When the H⁻ + NHCl⁺ ion-pair channel of gas-phase NH2Cl under electron impact is calculated with PBE0-D3(BJ)//ωB97X-D3(BJ) (remark: not checked against measurements; a ground state's spin is unsure), the thermochemical reaction threshold ΔE(0 K) is 13.53 eV.
We ran DFT (LDA) on PbTiO3 (perovskite) ((001) epilayer, 0% equibiaxial strain, Amm2, pseudocubic axes chosen so that a ≤ b) (remark: the same calculation in r2SCAN+rVV10 missed its lab check; the cell is polar, so this may be a frozen ferroelectric's response; r2SCAN+rVV10 missed a lab check of how strain shifts anatase's soft mode) and found that its frequency of the soft mode polarized along a is 39 1/cm, its soft-mode frequency along the b axis is 39 1/cm, its c-axis soft-mode frequency is 31 1/cm, its a-axis soft-mode contribution normalized to the a-axis ionic dielectric constant is 0.90, its proportion of the ionic dielectric response along b arising from the soft phonon is 0.90 and its soft-mode share of the c-axis lattice permittivity is 0.97.
We ran DD-RSH-CAM on cadmium at the carbon position (Cd_C) in 3C-silicon carbide (remark: a lower state may be missing) and found that its ZPL energy for electron capture by the +3 charge state is 1.25 eV, its lattice reorganization energy λ (e⁻ capture, initial q = +3) is 0.16 eV, its emission maximum assuming radiative electron capture by a center of charge +3 is 1.09 eV and its free-to-bound emission linewidth at 300 K (electron capture in charge state +3) is 0.21 eV.
We ran DFT-r2SCAN on SiO2 [P3121] (α-quartz structure, in tension along [10-10], other stresses relaxed) and found that its strain perpendicular to both the pulling direction and [-12-10] at 27.5% axial extension is -13.9 %, its strain perpendicular to both the pulling direction and [-12-10] at 30% axial extension is -15.3 %, its strain perpendicular to both the pulling direction and [-12-10] at 32.5% axial extension is -16.7 %, its strain perpendicular to both the pulling direction and [-12-10] at 35% axial extension is -18.1 %, its strain perpendicular to both the pulling direction and [-12-10] at 37.5% axial extension is -19.5 % and its strain perpendicular to both the pulling direction and [-12-10] at 40% axial extension is -20.8 %.
We ran optB88-vdW//rev-vdW-DF2 on scission of surface-bound Ti(HCl)NCl into surface-bound TiNCl and HCl on the N/Ti termination of TiN(100) (remark: the same calculation in rev-vdW-DF2 missed its lab check; freeing the products takes more than this barrier; a reactant or product has no intact minimum) and found that its forward activation barrier from the adsorbed reactant is 0.13 eV.
We ran rev-vdW-DF2//r2SCAN+rVV10 on the reaction N-H* + HfCl4 → N-HfCl3* + HCl (first ligand exchange) on β-Si3N4(10-10) surface with 4.5 NH2/nm² and 4.5 NH/nm² (periodic surface cell, 1.32 nm²) (remark: r2SCAN+rVV10 missed its lab check on barriers) and found that its activation barrier from the adsorbed state is 0.44 eV, its ETS relative to separated reactants is -1.42 eV, its reverse barrier height with respect to the products in their adsorbed state is 0.39 eV and its energetic span of the reaction path, desorption included (largest rise from any state to a later one) is 1.44 eV.
When Sn-doped rocksalt Zn0.67Mg0.33O with Sn on 2.08% of cation sites and charge-compensating cation vacancies on 2.08% (0 GPa, Zn30Mg16SnO48 quasirandom supercell, single configuration) is calculated with DFT (LDA) (remark: the same calculation in r2SCAN+rVV10 missed its lab check), the energy above the wurtzite phase is 9.4 meV per formula unit.
When H interstitial in an amorphous HfO2 stack sandwiched between TaN(001) electrodes, with 4.8 more O atoms per nm² (3.2 Å deep in the electrode from interface 1, areal density 8.0×10¹³ cm⁻²) is calculated with DFT-PBEsol (remark: one site in one model; includes a wider rearrangement of the stack; not checked against measurements), the formation energy at the Fermi energy of the electrode, using the H2 molecule as the chemical potential reference is 0.68 eV.
We ran r2SCAN+rVV10 on a single Cu adatom on two layers of pseudomorphic Ag on Mo(110) (remark: this method missed its lab check on metal adatoms; probably depends on the cell's size; the added element's arrangement is assumed; one such structure, met by chance) and found that its adsorption energy from the free atom, once it has entered or rearranged the surface is -3.016 eV.
When t-phase Hf0.5Zr0.5O2 (space group P42/nmc) with 6.25 cation% Gd and 6.25 cation% Ta (0 GPa, Hf14Zr14Gd2Ta2O64 quasirandom supercell, single configuration) is calculated with HSE06 on r2SCAN+rVV10 geometries (remark: not checked against measurements; 4f levels left out), the E_HOMO − E_HOMO(polar Pca2_1 phase), anion-aligned is -0.15 eV and the conduction band minimum relative to that of the polar Pca21 phase (aligned at the anions) is 0.02 eV.
When the gas-phase dissociative electron attachment e⁻ + n-C5H12 → CH3CH2CH2CH2CH2⁻ + H (parent molecule: pentane) is calculated with PBE0-D3(BJ)//ωB97X-D3(BJ) (remark: not checked against measurements), the thermochemical reaction threshold ΔE(0 K) is 4.32 eV.
We ran DFT-r2SCAN on an O atom (bonded to 3 In and 1 Zn at 2.02 to 2.30 Å) in a-InGaZnO4 at a low density of 5.53 g/cm³ (quenched structure 7, no defects) (remark: such values missed their lab check; a learned potential made the glass) and found that its C_Q(¹⁷O) is 2.01 MHz and its asymmetry ηQ of the quadrupole coupling tensor is 0.37.
When N2O on clean C54-TiSi2(001) (coverage 0.64 per nm², reacted: split into N2 (on Ti) and O (on Si and Ti), 1 N-O bond opened) is calculated with optB88-vdW (remark: not checked against measurements; the thin slab distorts; the surface is metastable, as it has a lower form; other products may be lower), the ΔE_ads, reactive, from the gas phase (exothermic < 0) is -5.41 eV.
We ran HSE06 on r2SCAN geometries on a Zn atom (neighbours O at 1.92, 2.03 and 2.06 Å; H at 1.70 Å; nearest metal Zn at 3.16 Å; 1.7 Å from the defect) at an O vacancy holding one H (charge 0; as H on metal; the missing O was bonded to 4 Zn; nearest metals Zn at 2.0 Å, Zn at 2.0 Å, Zn at 2.0 Å, Zn at 2.2 Å and Zn at 3.2 Å) in amorphous In-Ga-Zn-O (In:Ga:Zn = 1:3:6) (remark: not checked against measurements; a learned potential made the glass; it may ionize in a larger cell; the isotropic part lacks core polarization; this form is never the stable one in HSE06) and found that its ⁶⁷Zn isotropic hyperfine parameter A_iso is 27.9 MHz, its ⁶⁷Zn HFC tensor principal value of least magnitude is 26.0 MHz, its principal ⁶⁷Zn HFCC (middle in magnitude) is 26.1 MHz and its largest-magnitude principal component of the zinc-67 hyperfine interaction is 31.6 MHz.
When the intrinsic stacking fault (ISF) on (111) in cubic gallium(III) arsenide [F-43m] (free-electron density of 2×10²⁰ /cm³) is calculated with DFT-r2SCAN, the expansion normal to the fault plane is 0.024 Å.
When the gas-phase dissociation Mo(MeCp)(CO)2(NO)⁻ → Mo(CO)2(NO)⁻ + MeCp is calculated with ωB97M-V//ωB97X-D3(BJ) (remark: not checked against measurements), the dissociation energy D_0 is 4.33 eV.
When one N atom replacing one O atom in amorphous In-Ga-Zn oxide (In:Ga:Zn atomic ratio 1:1:2) (on a threefold-coordinated O site with Ga (1.80, 1.88 Å) and Zn (1.96 Å) neighbors in the pristine host) is calculated with HSE06 (relaxed in HSE06) (remark: a learned potential made the glass; not checked against measurements, and a related check on crystals missed; one site in one model), the transition level ε(+1/0) measured down from the CBM is 1.45 eV, the transition level ε(0/-1) measured down from the CBM is 0.94 eV, the transition level ε(+1/-1) measured from the VBM is 1.41 eV, the transition level ε(+1/0) measured from the VBM is 1.15 eV and the transition level ε(0/-1) measured from the VBM is 1.66 eV.
We ran LAK with a full core hole on r2SCAN geometries on an O atom (neighbours Ga at 1.89 Å (which has 4 O), Zn at 1.98 Å (4 O), Zn at 2.01 Å (4 O), Zn at 2.03 Å (5 O)) in amorphous In-Ga-Zn oxide (In:Ga:Zn = 4:2:3) (defect-free, quenched sample 2, 1 eV broadening, energy scale calibrated to ZnO's measured peak) (remark: such values missed their lab check; a learned potential made the glass) and found that its O K-edge onset energy (σ = 0.25 Mb) is 532.43 eV, its centroid energy of the O K-edge absorption spectrum between 528 and 548 eV is 538.52 eV and its position of the only O K-edge absorption peak is 534.8 eV.
When hydrogen interstitial near the heterointerface of an amorphous Al2O3 film on amorphous InGaZn4O7 (site in a-InGaZn4O7 at 2.2 Å from interface no. 1, bound to 1 O in the +1 state and to 2 Ga in the -1 state) is calculated with HISS (remark: one site in one model; one charge is only metastable; the same calculation in HSE06 missed its lab check), the E(+1/0) − EV, with EV of amorphous InGaZn4O7 is 6.24 eV.
We ran detailed balance with unit sticking on optB88-vdW//rev-vdW-DF2 on CHCCHCCCHCHO_ads on ruthenium (10-11) (remark: the same calculation in rev-vdW-DF2 missed its lab check on binding energies) and found that its log10 k_des(200 °C) in s⁻¹ is -55.0, its log10 k_des(300 °C) in s⁻¹ is -41.6 and its log10 k_des(400 °C) in s⁻¹ is -32.3.
When an O atom (neighbours Ga at 1.92 Å (which has 6 O), In at 2.08 Å (6 O), In at 2.13 Å (5 O); 3.02 Å from the defect) at interstitial H (charge -1; as H on metal; nearest metals In at 1.8 Å, Ga at 2.1 Å, Ga at 3.1 Å, Ga at 3.4 Å and Ga at 3.7 Å) in amorphous In-Ga oxide (In:Ga = 1:2) is calculated with r2SCAN ΔSCF (remark: not checked against measurements; a learned potential made the glass; usually not the lowest form at this charge; without the cell's charged background, about 0.2 eV higher per unit of positive charge), the O 1s XPS binding energy shift vs. the mean over O atoms in the defect-free film is -1.30 eV.
We ran r2SCAN+rVV10 with HSE06 band edges + a hydrogenic model with r2SCAN's band mass on carbon at the phosphorus position (C_P) in cubic ordered InAs0.25P0.75 [P-43m] (chemically ordered alloy, growth conditions giving the lowest formation energy, Δμ(C) = 0 eV, Δμ(P) = -0.7 eV with respect to elemental C and P) (remark: not checked against measurements) and found that its defect formation energy of the 0 charge state for EF at the valence band edge is 3.01 eV.
We ran r2SCAN ΔSCF on r2SCAN+rVV10 geometries on an N atom (in C6H18N3Si; bonded to 2 C and Si; N-C 1.45 Å, N-Si 1.72 Å) of reacted SiH(NMe2)3 (split into C6H18N3Si (on Si) and H (on Ni)) on clean NiSi(010) (Pnma setting, b the shortest axis) (at a coverage of 0.89/nm²) (remark: its lab check passed, but had no case like this; the thin slab distorts; the surface is metastable, as it has a lower form; other products may be lower; the hole is probably overscreened in this small cell) and found that its Fermi-referenced N 1s XPS binding energy calibrated to a single measured peak is 399.22 eV.
We ran DFT-r2SCAN on the Σ41 (443)[1-10] symmetric tilt grain boundary in CsCl-type NiAl (remark: not checked against measurements) and found that its work of separation per unit area is 3.34 J/m².